Computed values

Compound	Space group	System	Method	Remark	Result
NiInO3	R3c	Ni-site Sn, site fraction 1/8	HISS	doubtful	total magnetic moment per cell 8 Bohr magnetons
NaRb5O2Te	P4/mmm	neutral Te-on-Na antisite defect, supercell size: 36 atoms	EV93	-	total magnetic moment per cell 1 Bohr magnetons; maximum local spin moment 0.218 Bohr magnetons
Ba3HfSn2O9	P-3m1	Bi substituting for Sn, 25% Bi	DFT (r2SCAN)	doubtful	total magnetic moment per cell 0.440 Bohr magnetons; maximum local spin moment 0.077 Bohr magnetons
Mn3Se4Te2	P3m1	neutral Te-on-Se antisite defect (site 1 of 4), supercell size: 36 atoms	HISS	doubtful: the k-mesh, or the interpolation on it, may be too coarse	total magnetic moment per cell 36.82 Bohr magnetons
ZnCo2Rh9	P4/mmm	neutral interstitial O atom, supercell size: 48 atoms	HISS	doubtful: the cells may be in different spin or electronic states, so their differences needn't come from the stated change	total magnetic moment per cell 25.82 Bohr magnetons
HfS3	P21/m	Hf-site Mg, doped with 12.5% magnesium	vdW-DF-cx	doubtful: the cells may be in different spin or electronic states, so their differences needn't come from the stated change	total magnetic moment per cell 1.991 Bohr magnetons; maximum local spin moment 0.407 Bohr magnetons
RbC	Pnma	neutral interstitial H atom, supercell size: 32 atoms	vdW-DF-C09	-	total magnetic moment per cell 1 Bohr magnetons; maximum local spin moment 0.354 Bohr magnetons
Cd6STe5	P3m1	neutral Cd vacancy (site 1 of 6), 36-atom cell	DFT (LDA)	doubtful: the moment doesn't fit the electron count, so bands are partly filled on this k-mesh	total magnetic moment per cell 0.590 Bohr magnetons; maximum local spin moment 0.103 Bohr magnetons